DFT results

crystal & space group & theory & E$_{form}$ [eV per atom] \\
\hline
BaCaAu2Ag2 & P-3m1 & hybrid DFT (HSE06) & -0.5 \\
LaInTe$_2$ & R3m, No. 160 & DFT-LDA & -0.9 \\